Task: estimate the HISS result for a V_O defect in the vicinity of the interface between a-Al₂O₃ and the (112̄0) surface of ZnO (site with bonds to 3 Al in the amorphous Al₂O₃ layer, 3.5 Å from interface 2, E_F at the top of the ZnO valence band, with respect to O₂ molecules) (remark: one site in one model; a nearby site is lower; a lower state of another sort isn't counted; not converged with the cell's size; a lower structure may be missing; not checked against measurements).
Answer: defect formation energy E_f for q = +2 -0.57 eV

Q: What does r2SCAN+rVV10 give for the band of the bend of OH bonded to two Hf (the 5th highest in wavenumber of 7 such; 2 modes per cell) at the reacting site after the step O-HfCl3* + H2O → O-HfCl2(OH)* + HCl (earlier: HfCl4 binds at O-H and loses Cl as HCl) on a-HfO₂ (6.7 OH/nm²) (cell area 1.2 nm²) (remark: not checked against measurements; one small patch, and a learned potential made the glass; the product may have lower forms)?
A: The infrared band strength per cell for out-of-plane polarisation is 56 km/mol.

Q: What does r2SCAN meta-GGA give for AlP:Se (F-43m, [Se] = 1.5×10²¹ cm⁻³, 6.25% of the P sublattice) (neutral dopants arranged periodically, fixed undoped r2SCAN cell, without spin-orbit interaction) (remark: the same calculation in HSE06 missed its lab check)?
A: The calculated ΔE_g (undoped host, same electron density, jellium background) is -0.021 eV, the electron optical effective mass (undoped host, same electron concentration, jellium background) is 0.455 m₀ and the unscreened Drude plasma energy with the dopants replaced by jellium at the same free-electron density is 2.15 eV.

Task: estimate the PBEsol on HSE06 geometries result for the carbon–lanthanum complex (C(Al)–La(Al)) in α-Al₂O₃ (R3̄c) (charge -2, spin 1/2, about C1 symmetry, nucleus: Al with 3 O at 1.80 to 1.88 Å and 1 C at 2.11 Å, 2.11 Å from the atom with the most spin) (remark: the isotropic part lacks core polarization).
Answer: a_iso(²⁷Al) 33.2 MHz and b(²⁷Al) = (A_∥ − A_iso)/2 3.68 MHz

Task: estimate the transition-state theory on ωB97M-V//r2SCAN+rVV10 result for the reaction Zn(C2H5)2(g) + H* → ZnC2H5* + C2H6(g) (exchange with a surface group; the molecule's C atom bonds to the surface group's H atom, and the rest of the molecule stays on the surface) at a surface N adatom on H-terminated GaN(0001)-(2×2) with N adatoms (1.05 nm² surface cell) (remark: not checked against measurements; a lower path may exist).
Answer: log10 of the gas-surface reaction rate in s⁻¹ per free site at a reactant gas pressure of 1 Torr and 700 °C -2.8, log10 of the gas-surface reaction rate in s⁻¹ per free site at a reactant gas pressure of 1 Torr and 900 °C -1.9, log10 of the gas-surface reaction rate in s⁻¹ per free site at a reactant gas pressure of 1 Torr and 1100 °C -1.3, log10 k (s⁻¹) for barrier crossing from the adsorbed state, 700 °C 5.2, log10 k (s⁻¹) for barrier crossing from the adsorbed state, 900 °C 6.6 and log10 k (s⁻¹) for barrier crossing from the adsorbed state, 1100 °C 7.6

Task: estimate the rev-vdW-DF2//r2SCAN+rVV10 result for the reaction Al(CO)2* + 3 F* → Al vacancy + AlF3(CO)2(g) at a top Al atom (originally bonded to 5 F) on a-AlF₃ (1.39 nm² surface cell) (remark: not checked against measurements; a state may be metastable; one site of one small amorphous model).
Answer: energy change on desorption of the etch product 2.60 eV

Task: estimate the r2SCAN meta-GGA result for an O atom (bonded to 4 In at 2.11 to 2.34 Å) in amorphous In2O3 (defect-free, quenched sample 6) (remark: such values missed their lab check; a learned potential made the glass).
Answer: ¹⁷O NMR quadrupolar coupling parameter C_Q 4.42 MHz and EFG tensor asymmetry 0.22

Task: estimate the r2SCAN+rVV10//rev-vdW-DF2 result for the reaction Rh(cod)(Cp)* → Rh(cyclo[CH2CH2CHCHCH2CHCHCH])(Cp)* + H* on Rh(111) precovered with 7.6 CO per nm² (1.57 nm² cell, cod: 1,5-cyclooctadiene) (remark: the same calculation in rev-vdW-DF2 missed its lab check on clean surfaces' barriers; the barrier may be too high, as the path starts above the reactants' lowest state; any barrier to entering the layer is left out; the slab's lower magnetic state isn't used).
Answer: transition-state energy referenced to the vapour-phase reactant -1.67 eV

Task: estimate the r2SCAN+rVV10 result for a short-circuited Ru(0001)/Hf₀.₅Zr₀.₅O₂(111)/Ru(0001) capacitor with a polar Pca2_1 film (6 cation planes thick, ordered alloy, hcp Ru strained to fit the film, abrupt single-domain model, polarization counted from cubic fluorite, with Sr in place of all the outermost cations and 1 O removed for each outermost cation at its top interface, polarized away from the top interface, polarity named as it started, at the interface that the polarization points away from) (remark: not checked against measurements; the film didn't stay uniform, so its phase and any polarization are only the starting ones; the film reconstructed here).
Answer: areal number density of film O to electrode Ru contacts 8.8 per nm², minimum O(film)–Ru(electrode) interatomic distance d_min 2.05 Å, mean separation of film O and electrode Ru atoms in contact across the interface 2.14 Å, areal number density of film Sr to electrode Ru contacts 30.9 per nm², minimum Sr(film)–Ru(electrode) interatomic distance d_min 3.03 Å and mean separation of film Sr and electrode Ru atoms in contact across the interface 3.58 Å

Task: estimate the r2SCAN meta-GGA result for an O atom (bonded to 1 Ga and 2 Zn; 3.57 Å from the defect) at an O vacancy holding one H (charge -1; as H on metal; the missing O was bonded to 2 In and 1 Ga; nearest metals In at 1.6 Å, Ga at 2.4 Å, In at 2.4 Å, Ga at 2.8 Å and Zn at 3.1 Å) in amorphous In-Ga-Zn oxide (In:Ga:Zn = 2:3:1) (remark: not checked against measurements; a learned potential made the glass; metals trap two of the electrons, and in HSE06 such forms are almost never as stable as charge +1; without the cell's charged background, about 0.2 eV higher per unit of positive charge; with the core hole its sign may differ).
Answer: initial-state O 1s core-level binding energy shift relative to the O average in the defect-free film -0.83 eV and initial-state O 1s core-level shift (CLS) from the same atom's binding energy in the pristine structure -0.19 eV

Task: estimate the ωB97M-V/SMD//B3LYP-D4 result for the aqueous Si(OH)₂F-OSi(OH)₃ + F⁻ reaction (Si–O cleavage, SiO₂ cluster model) (cluster-continuum, 1 added explicit waters, etchant at 1 M, addition–elimination via an adduct) (remark: this method missed its lab check; with so few waters the separated reactants lie too high, so the etchant seems too reactive).
Answer: E_el(reactant complex) − E_el(separated reactants) -97.8 kJ/mol, electronic energy ΔE of the first TS (formation of the silicon-fluorine bond) with the isolated reactants as zero -90.1 kJ/mol, electronic energy of the intermediate adduct with respect to the isolated reactants -114.5 kJ/mol, relative electronic energy of TS2 (Si-O scission, separated reactants as zero) -40.8 kJ/mol and ΔE_elec of the product complex vs. separated reactants -110.4 kJ/mol

Q: What does r2SCAN+rVV10 give for an N atom (in C8H21N2Si; bonded to 2 C and Si, and to Si of the surface) of reacted SiH2(NEt2)2 (split into C8H21N2Si (on N and Si) and H (on Si)) on bare β-Si3N4(0001) (coverage 0.67 per nm²) (remark: the surface is metastable, as it has a lower form; other products may be lower)?
A: The length of the shortest nitrogen–carbon bond is 1.52 Å, the length of the longest nitrogen–carbon bond is 1.54 Å, the internuclear distance of the nitrogen-silicon bond is 1.86 Å, the distance from adsorbate N to the bonded surface Si atom is 1.95 Å and the height above the topmost non-hydrogen atom of the adsorbate-free surface is 1.5 Å.

Task: estimate the HSE06 hybrid DFT result for Be on Si's site next to S on C's site in 4H-SiC (P63mc) (in its lowest form at each charge) (remark: not checked against measurements).
Answer: formation energy change ΔE_form of the defect in charge state 0 for a -1.5% hydrostatic change in cell volume 143 meV, formation energy change ΔE_form of the defect in charge state 0 for a +1.5% hydrostatic change in cell volume -143 meV, E_form(ε_biax = -2%) − E_form(ε_biax = 0), (001) plane, q = 0 334 meV, E_form(ε_biax = +2%) − E_form(ε_biax = 0), (001) plane, q = 0 -350 meV, change in defect formation energy at -1% strain under uniaxial stress along [100] for charge state 0, most favorable orientation 64 meV and change in defect formation energy at +1% strain under uniaxial stress along [100] for charge state 0, most favorable orientation -75 meV

Q: What does dielectric-dependent range-separated hybrid r2SCAN give for a freestanding 2H-phase WS₂ monolayer with one S atom replaced by P under 2% in-plane biaxial compression (remark: depends on the cell's size; such values missed their lab check)?
A: The charge-state transition level (0/−) referenced to the VBM is 0.93 eV, the charge-state transition level (0/−) under the CBM is 2.19 eV and the position of the 0/-1 defect transition level relative to E_vac is -5.43 eV.

Task: estimate the PBEsol ΔSCF on HSE06 geometries result for an O atom (bonded to 1 Si at 1.60 Å and 1 Ga at 1.83 Å with an angle of 124°; 3.6 Å from the defect's centre; 0.7 Å into the amorphous SiO2 from the interface) at an N vacancy with added 2 H (charge +1; 0.3 Å into the amorphous SiO2 from the interface) in a stack of SiO₂/GaN(11̄00) (remark: atoms' shifts narrowly missed their lab check; one small model of the interface; atoms move off their sites; a lower structure may be missing).
Answer: O 1s core-level shift with respect to the mean binding energy in the interior of a-SiO₂ without the defect -0.87 eV, ΔE_init(O 1s) relative to the mean binding energy inside defect-free a-SiO₂ 0.26 eV and core-hole screening part of the oxygen 1s XPS peak shift from the mean position inside the defect-free amorphous SiO₂ layer -1.13 eV

Task: estimate the r2SCAN ΔSCF result for a hydroxyl's O at interstitial H (charge -1; with two electrons trapped on metals) in amorphous In-Ga-Zn oxide (In:Ga:Zn = 5:1:3) (remark: a learned potential made the glass; most sites may ionize in a larger cell; some sites aren't minima in HSE06; most sites include a lasting rearrangement of the glass; most sites are probably less stable than at charge +1).
Answer: 1σ scatter in ΔE_B(O 1s) over 26 sites 0.44 eV

Task: estimate the r2SCAN meta-GGA result for a substitutional gallium atom in alpha-Ta (remark: the same calculation in PBEsol missed its lab check).
Answer: isotropic elastic dipole (positive for lattice expansion) -3.4 eV

Q: What does PBEsol ΔSCF on r2SCAN+rVV10 geometries give for a surface F atom (bonded to Al; level with the adsorbate-free surface's top heavy atom; one of 5 alike) beside intact adsorbed WF6 on AlN(0001), with three F for every four top Al atoms (coverage 1.00 per nm²) (remark: its lab check passed, but had no case like this; the slab has an unscreened polarization field; the slab's own field lowers the top's lines by roughly 0.55 eV against the substrate's; a bond of the surface opens)?
A: The BE(F 1s) relative to E_vac of the surface prior to adsorption (single-line experimental calibration) is 690.14 eV.

Task: estimate the HSE06 hybrid DFT result for Hf on B's site in free-standing monolayer h-BN (remark: the conduction band edge is a weakly bound state; such values missed their lab check).
Answer: charge-state transition level (+/0) under the CBM 3.75 eV

Q: What does r2SCAN meta-GGA give for an In atom (with a share of the trapped electrons; neighbours O at 2.18, 2.20, 2.35 and 2.49 Å; nearest metal In at 2.78 Å; 4.08 Å from the defect) at interstitial H (charge -1; as a hydroxyl; nearest metals Ga at 2.3 Å, Ga at 2.5 Å, Ga at 2.5 Å, Ga at 2.6 Å and In at 3.0 Å) in a-InGaO (In:Ga = 1:2) (remark: a learned potential made the glass; metals trap two of the electrons, and in HSE06 such forms are almost never as stable as charge +1; includes a lasting rearrangement of the glass)?
A: The defect-induced increase in the s-electron population of the atom's sphere is 0.16.

Q: What does RPBE-D3(0) on r2SCAN+rVV10 geometries give for one O₂ molecule on free-standing graphene containing a divacancy with 4 O atoms substituted at its rim (remark: r2SCAN+rVV10 missed its lab check on the few such cases measured; may not be converged; one such state, which may not be the lowest)?
A: The energy with respect to the free gas in the chemisorbed configuration is 0.65 eV.

Task: estimate the optB88-vdW on rev-vdW-DF2 geometries result for an ordered monolayer of the alcohol C10H5F17O (R-OH → RO* + ½ H2, R = 1H,1H,2H,2H-perfluorodecyl) on clean gold (111) surface (molecular coverage 3.43 nm⁻², 1 per periodic cell) (remark: not checked against measurements; noisy by about 0.05 eV; without the herringbone reconstruction).
Answer: substrate work function before coating 5.49 eV

Q: What does r2SCAN+rVV10 give for an isolated Pt atom adsorbed on 1L-MoS₂ at +1.5% biaxial strain (remark: this method missed its lab check on barriers)?
A: The E_d (hopping, easiest direction) is 0.681 eV.

Q: What does r2SCAN meta-GGA give for an O atom (bonded to 1 Ga and 3 Zn at 1.83 to 2.06 Å) in amorphous oxide with a metal composition of In:Ga:Zn = 1:3:6 (quenched sample no. 7, free of defects) (remark: such values missed their lab check; a learned potential made the glass)?
A: The ¹⁷O NMR quadrupolar coupling parameter C_Q is 2.83 MHz and the EFG tensor asymmetry is 0.61.

Q: What does harmonic transition-state theory on optB88-vdW//rev-vdW-DF2 give for the reaction HCOOH* → CHOH* + O* on Ru(0001) precovered with 1.9 chd per nm² (1.59 nm² cell, chd: 1,3-cyclohexadiene) (remark: the same calculation in rev-vdW-DF2 missed its lab check on clean surfaces' barriers; an adsorbed state may be short-lived)?
A: The log10 of the reverse rate constant in s⁻¹ at 300 °C, per site at unit coverages is 1.5.

Q: What does r2SCAN ΔSCF on r2SCAN+rVV10 geometries give for an Al atom (in C2H6AlCl; bonded to 2 C and Cl, and to F of the surface) of reacted AlMe2Cl (turned into C2H6AlClF (with F from the slab, on Si)) on F-terminated Si(111) (one F per top-layer Si atom) (θ = 0.87 nm⁻²) (remark: its lab check passed, but had no case like this; an idealized termination; its calibration, in a metal, may not carry over; other products may be lower)?
A: The BE(Al 2p3/2) relative to E_vac of the surface prior to adsorption (single-line experimental calibration) is 79.61 eV.

Task: estimate the RPBE result for a single Sb atom adsorbed on clean NiAl(110) (unreacted on the surface) (remark: the same calculation in r2SCAN+rVV10 missed its lab check).
Answer: E_b = E_slab + E_atom − E_slab+atom 2.98 eV

Task: estimate the r2SCAN+rVV10 result for a gain peak (mostly the O-H stretch of weakly hydrogen-bonded OH bonded to Si) in the infrared difference spectrum (after less before, reacting groups only, field normal to the surface, 20 cm-1 line width) of the step O-H* + SiMe3Cl → O-SiMe3* + HCl on a-SiO₂ (4.1 OH/nm²) (cell area 1.5 nm²) (remark: such values missed their lab check in r2SCAN+rVV10; one small patch, and a learned potential made the glass; the product may have lower forms).
Answer: harm. freq. 3780 cm^-1

Q: What does r2SCAN meta-GGA give for polar orthorhombic (Pca21) HfO2 with Y on 12.5% of the cation sites and compensating vacancies on 3.12% of the O sites (clamped to the polar phase's (001) plane at 0% biaxial strain, in its own lowest orientation, one quasi-random Hf28Y4O62 cell) (remark: not checked against measurements)?
A: The shortest cell edge in the pseudocubic setting is 5.069 Å, the intermediate pseudocubic lattice constant is 5.124 Å and the largest of the three pseudocubic cell lengths is 5.261 Å.

Task: estimate the r2SCAN+rVV10 result for a short-circuited CoSi₂(001)/Hf₀.₅Zr₀.₅O₂(001)/CoSi₂(001) capacitor with a ferroelectric Pca2_1 film and Si-terminated electrodes (8 cation planes thick, ordered alloy, fluorite-type CoSi2 strained to fit the film, abrupt single-domain model, polarization counted from cubic fluorite, with 1 O added for each outermost cation at its top interface) (remark: not checked against measurements; the electrode is strained by up to 5.1%; an electrode reconstructed; such voltages were far off in lab checks, mostly with the wrong sign).
Answer: built-in voltage (Φ_Bn,top − Φ_Bn,bottom)/q at D = 0 -0.20 V

Task: estimate the r2SCAN ΔSCF on r2SCAN+rVV10 geometries result for a C atom (bonded to 3 H and C; one of 6 alike) of intact adsorbed Ti(OiPr)4 on pristine C54 TiSi₂(001) (θ = 0.64 nm⁻²) (remark: not checked against measurements; the thin slab distorts; the surface is metastable, as it has a lower form).
Answer: initial-state part of the C 1s shift (relative to C bonded to 3 H and C in gaseous Ti(OiPr)4, after adding the adsorbate-free surface's work function) 0.38 eV

Task: estimate the PBEsol on HSE06 geometries result for gold at the gallium position in GaP (charge +1, spin 3/2, about Td symmetry, nucleus: P with 4 Ga at 2.36 Å, 9.74 Å from the atom with the most spin, mean of 12 alike) (remark: the ground state is unsure; a mean over unlike nuclei or directions; not a gapped ground state in this method; the isotropic part lacks core polarization; in a test radical the isotropic part was over 25% off the all-electron value).
Answer: isotropic hfcc a(³¹P) 3.44 MHz and anisotropic part of the ³¹P hyperfine tensor, (A∥ − a_iso)/2 1.15 MHz